Calculated properties

Calculations on Ba₆RhAgAu₂ (R3) with DFT (r2SCAN) yield a plasma frequency of 1.69 eV, a root-mean-square Fermi velocity of 3.02 ×10⁵ m/s, a ρ0λ product of 55.4 ×10⁻¹⁶ Ω m², a lowest plasma frequency ωp of 1.50 eV, an ωp,max of 2.02 eV and a resistivity–mean free path product along the best axis of 41.4 ×10⁻¹⁶ Ω m².

With DFT (r2SCAN), we obtain for PdPtCu₂ (P4/mmm) a plasma frequency of 5.84 eV, a root-mean-square Fermi velocity of 4.57 ×10⁵ m/s, a ρ0λ product of 8.79 ×10⁻¹⁶ Ω m², a lowest plasma frequency ωp of 5.49 eV, an ωp,max of 6.00 eV and a resistivity–mean free path product along the best axis of 8.10 ×10⁻¹⁶ Ω m².

Calculations on CoZn₇ (Fm-3m) with DFT (r2SCAN) yield a plasma frequency of 6.07 eV, a root-mean-square Fermi velocity of 6.90 ×10⁵ m/s, a ρ0λ product of 11.4 ×10⁻¹⁶ Ω m² and a spin polarisation of the current of 48 %.

Calculations on Sr3IrZn3 (C2/m) with DFT (r2SCAN) yield a plasma frequency of 2.71 eV, a root-mean-square Fermi velocity of 3.51 ×10⁵ m/s, a ρ0λ product of 26.9 ×10⁻¹⁶ Ω m², a lowest plasma frequency ωp of 2.11 eV, an ωp,max of 3.25 eV and a resistivity–mean free path product along the best axis of 20.1 ×10⁻¹⁶ Ω m².

With DFT (r2SCAN), we obtain for La₆InSn (P4/mmm) a plasma frequency of 3.36 eV, a root-mean-square Fermi velocity of 3.58 ×10⁵ m/s, a ρ0λ product of 16.6 ×10⁻¹⁶ Ω m², a lowest plasma frequency ωp of 3.35 eV, an ωp,max of 3.37 eV and a resistivity–mean free path product along the best axis of 16.6 ×10⁻¹⁶ Ω m².

With DFT (r2SCAN), we obtain for V₃WMo₃ (P2₁/m) a plasma frequency of 5.64 eV, a root-mean-square Fermi velocity of 5.59 ×10⁵ m/s, a ρ0λ product of 9.26 ×10⁻¹⁶ Ω m², a lowest plasma frequency ωp of 5.32 eV, an ωp,max of 5.84 eV and a resistivity–mean free path product along the best axis of 8.82 ×10⁻¹⁶ Ω m².

With DFT (r2SCAN), we obtain for Ba₂Sr₃Si₇ (P-62m) a plasma frequency of 2.28 eV, a root-mean-square Fermi velocity of 4.83 ×10⁵ m/s, a ρ0λ product of 47.3 ×10⁻¹⁶ Ω m², a lowest plasma frequency ωp of 0.79 eV, an ωp,max of 3.79 eV and a resistivity–mean free path product along the best axis of 17.6 ×10⁻¹⁶ Ω m².

With DFT (r2SCAN), we obtain for NbMnPd₄ (C2/m) a plasma frequency of 3.69 eV, a root-mean-square Fermi velocity of 3.97 ×10⁵ m/s, a ρ0λ product of 15.7 ×10⁻¹⁶ Ω m², a lowest plasma frequency ωp of 2.78 eV, an ωp,max of 4.90 eV and a resistivity–mean free path product along the best axis of 9.90 ×10⁻¹⁶ Ω m².

Calculations on SrAg₃Al₂ (Cmcm) with DFT (r2SCAN) yield a plasma frequency of 3.88 eV, a root-mean-square Fermi velocity of 5.82 ×10⁵ m/s, a ρ0λ product of 20.6 ×10⁻¹⁶ Ω m², a lowest plasma frequency ωp of 3.61 eV, an ωp,max of 4.34 eV and a resistivity–mean free path product along the best axis of 17.4 ×10⁻¹⁶ Ω m².

Calculations on CaSn (Cmcm) with DFT (r2SCAN) yield a plasma frequency of 2.36 eV, a root-mean-square Fermi velocity of 4.02 ×10⁵ m/s, a ρ0λ product of 38.4 ×10⁻¹⁶ Ω m², a lowest plasma frequency ωp of 1.93 eV, an ωp,max of 2.83 eV and a resistivity–mean free path product along the best axis of 30.4 ×10⁻¹⁶ Ω m².

With DFT (r2SCAN), we obtain for Sr₂Ag₃Sn₆ (P-62m) a plasma frequency of 3.34 eV, a root-mean-square Fermi velocity of 5.84 ×10⁵ m/s, a ρ0λ product of 27.5 ×10⁻¹⁶ Ω m², a lowest plasma frequency ωp of 2.91 eV, an ωp,max of 4.06 eV and a resistivity–mean free path product along the best axis of 18.4 ×10⁻¹⁶ Ω m².

With r2SCAN+rVV10, we obtain for RbAgHgBr₅ (C2/c) a plasma frequency of 1.31 eV, a root-mean-square Fermi velocity of 3.03 ×10⁵ m/s, a ρ0λ product of 91.3 ×10⁻¹⁶ Ω m², a lowest plasma frequency ωp of 0.49 eV, an ωp,max of 1.83 eV and a resistivity–mean free path product along the best axis of 49.9 ×10⁻¹⁶ Ω m².

With DFT (r2SCAN), we obtain for HfRhPdSn (F-43m) a plasma frequency of 3.98 eV, a root-mean-square Fermi velocity of 4.47 ×10⁵ m/s and a ρ0λ product of 14.3 ×10⁻¹⁶ Ω m².

Calculations on YPdGe₂ (Immm) with DFT (r2SCAN) yield a plasma frequency of 3.59 eV, a root-mean-square Fermi velocity of 5.37 ×10⁵ m/s, a ρ0λ product of 22.3 ×10⁻¹⁶ Ω m², a lowest plasma frequency ωp of 2.44 eV, an ωp,max of 4.33 eV and a resistivity–mean free path product along the best axis of 15.9 ×10⁻¹⁶ Ω m².

With DFT (r2SCAN), we obtain for Ca₄PdAg₂ (R-3m) a plasma frequency of 3.67 eV, a root-mean-square Fermi velocity of 5.57 ×10⁵ m/s, a ρ0λ product of 21.2 ×10⁻¹⁶ Ω m², a lowest plasma frequency ωp of 3.50 eV, an ωp,max of 3.76 eV and a resistivity–mean free path product along the best axis of 20.2 ×10⁻¹⁶ Ω m².

With DFT (r2SCAN), we obtain for Sr₄ZnIn₂ (R-3m) a plasma frequency of 2.04 eV, a root-mean-square Fermi velocity of 2.68 ×10⁵ m/s, a ρ0λ product of 34.3 ×10⁻¹⁶ Ω m², a lowest plasma frequency ωp of 1.80 eV, an ωp,max of 2.16 eV and a resistivity–mean free path product along the best axis of 31.3 ×10⁻¹⁶ Ω m².

With DFT (r2SCAN), we obtain for CaCu₂Al₉ (I4₁/amd) a plasma frequency of 4.54 eV, a root-mean-square Fermi velocity of 5.83 ×10⁵ m/s, a ρ0λ product of 15.3 ×10⁻¹⁶ Ω m², a lowest plasma frequency ωp of 3.86 eV, an ωp,max of 5.65 eV and a resistivity–mean free path product along the best axis of 10.4 ×10⁻¹⁶ Ω m².

Calculations on Zr₃Ir₂PtZn₃ (P-62m) with DFT (r2SCAN) yield a plasma frequency of 3.86 eV, a root-mean-square Fermi velocity of 3.67 ×10⁵ m/s, a ρ0λ product of 13.5 ×10⁻¹⁶ Ω m², a lowest plasma frequency ωp of 3.12 eV, an ωp,max of 5.02 eV and a resistivity–mean free path product along the best axis of 8.27 ×10⁻¹⁶ Ω m².

Calculations on Ti₃Cu₂Au₂ (I4/mmm) with DFT (r2SCAN) yield a plasma frequency of 3.27 eV, a root-mean-square Fermi velocity of 4.27 ×10⁵ m/s, a ρ0λ product of 20.2 ×10⁻¹⁶ Ω m², a lowest plasma frequency ωp of 2.19 eV, an ωp,max of 3.69 eV and a resistivity–mean free path product along the best axis of 15.9 ×10⁻¹⁶ Ω m².

With DFT (r2SCAN), we obtain for Ca₂InSi₂ (P4/mbm) a plasma frequency of 3.82 eV, a root-mean-square Fermi velocity of 6.39 ×10⁵ m/s, a ρ0λ product of 23.2 ×10⁻¹⁶ Ω m², a lowest plasma frequency ωp of 3.02 eV, an ωp,max of 4.16 eV and a resistivity–mean free path product along the best axis of 22.2 ×10⁻¹⁶ Ω m².

With DFT (r2SCAN), we obtain for Zr₃Ru₃SiP₂ (P-62m) a plasma frequency of 3.45 eV, a root-mean-square Fermi velocity of 3.81 ×10⁵ m/s, a ρ0λ product of 16.8 ×10⁻¹⁶ Ω m², a lowest plasma frequency ωp of 2.64 eV, an ωp,max of 4.68 eV and a resistivity–mean free path product along the best axis of 9.17 ×10⁻¹⁶ Ω m².

With DFT (r2SCAN), we obtain for HfNbFeSi2 (C2/m) a plasma frequency of 1.91 eV, a root-mean-square Fermi velocity of 1.85 ×10⁵ m/s, a ρ0λ product of 26.8 ×10⁻¹⁶ Ω m², a lowest plasma frequency ωp of 1.58 eV, an ωp,max of 2.13 eV and a resistivity–mean free path product along the best axis of 22.3 ×10⁻¹⁶ Ω m².

With DFT (r2SCAN), we obtain for PtAg5Zn6 (Immm) a plasma frequency of 7.35 eV, a root-mean-square Fermi velocity of 11.4 ×10⁵ m/s, a ρ0λ product of 10.8 ×10⁻¹⁶ Ω m², a lowest plasma frequency ωp of 6.74 eV, an ωp,max of 7.73 eV and a resistivity–mean free path product along the best axis of 9.76 ×10⁻¹⁶ Ω m².

Calculations on Sc₂Ni₃CuSi₄ (P-4m2) with DFT (r2SCAN) yield a plasma frequency of 5.23 eV, a root-mean-square Fermi velocity of 6.11 ×10⁵ m/s, a ρ0λ product of 11.2 ×10⁻¹⁶ Ω m², a lowest plasma frequency ωp of 4.59 eV, an ωp,max of 5.52 eV and a resistivity–mean free path product along the best axis of 10.1 ×10⁻¹⁶ Ω m².

Calculations on Tl3RhCl7 (Cm) with r2SCAN+rVV10 yield a plasma frequency of 1.12 eV, a root-mean-square Fermi velocity of 1.37 ×10⁵ m/s, a ρ0λ product of 55.3 ×10⁻¹⁶ Ω m², a lowest plasma frequency ωp of 0.89 eV, an ωp,max of 1.39 eV and a resistivity–mean free path product along the best axis of 36.7 ×10⁻¹⁶ Ω m².

With DFT (r2SCAN), we obtain for YPtGa₃ (I4mm) a plasma frequency of 5.20 eV, a root-mean-square Fermi velocity of 7.22 ×10⁵ m/s, a ρ0λ product of 13.5 ×10⁻¹⁶ Ω m², a lowest plasma frequency ωp of 5.00 eV, an ωp,max of 5.30 eV and a resistivity–mean free path product along the best axis of 13.0 ×10⁻¹⁶ Ω m².

Calculations on MnRuIr₃ (C2/m) with DFT (r2SCAN) yield a plasma frequency of 3.70 eV, a root-mean-square Fermi velocity of 2.90 ×10⁵ m/s, a ρ0λ product of 11.5 ×10⁻¹⁶ Ω m², a lowest plasma frequency ωp of 2.41 eV, an ωp,max of 4.69 eV and a resistivity–mean free path product along the best axis of 7.95 ×10⁻¹⁶ Ω m².

With DFT (r2SCAN), we obtain for LaMg₄Pd (Pmma) a plasma frequency of 3.26 eV, a root-mean-square Fermi velocity of 3.63 ×10⁵ m/s, a ρ0λ product of 18.6 ×10⁻¹⁶ Ω m², a lowest plasma frequency ωp of 2.69 eV, an ωp,max of 3.83 eV and a resistivity–mean free path product along the best axis of 14.5 ×10⁻¹⁶ Ω m².

Calculations on La₅Sn₃Se (P6₃/mcm) with DFT (r2SCAN) yield a plasma frequency of 1.23 eV, a root-mean-square Fermi velocity of 2.04 ×10⁵ m/s, a ρ0λ product of 71.4 ×10⁻¹⁶ Ω m², a lowest plasma frequency ωp of 1.09 eV, an ωp,max of 1.47 eV and a resistivity–mean free path product along the best axis of 51.5 ×10⁻¹⁶ Ω m².

With DFT (r2SCAN), we obtain for Ca₄Pd₃Zn (I4/mcm) a plasma frequency of 2.83 eV, a root-mean-square Fermi velocity of 4.03 ×10⁵ m/s, a ρ0λ product of 26.8 ×10⁻¹⁶ Ω m², a lowest plasma frequency ωp of 2.79 eV, an ωp,max of 2.91 eV and a resistivity–mean free path product along the best axis of 25.0 ×10⁻¹⁶ Ω m².

Calculations on CeCoGe₂ (Cmcm) with DFT (r2SCAN) yield a plasma frequency of 1.70 eV, a root-mean-square Fermi velocity of 1.52 ×10⁵ m/s, a ρ0λ product of 31.0 ×10⁻¹⁶ Ω m², a lowest plasma frequency ωp of 1.34 eV, an ωp,max of 1.99 eV and a resistivity–mean free path product along the best axis of 23.8 ×10⁻¹⁶ Ω m².

With DFT (r2SCAN), we obtain for Ti₂Cr (Cmcm) a plasma frequency of 1.65 eV, a root-mean-square Fermi velocity of 1.55 ×10⁵ m/s, a ρ0λ product of 32.7 ×10⁻¹⁶ Ω m², a lowest plasma frequency ωp of 1.29 eV, an ωp,max of 1.94 eV and a resistivity–mean free path product along the best axis of 24.2 ×10⁻¹⁶ Ω m².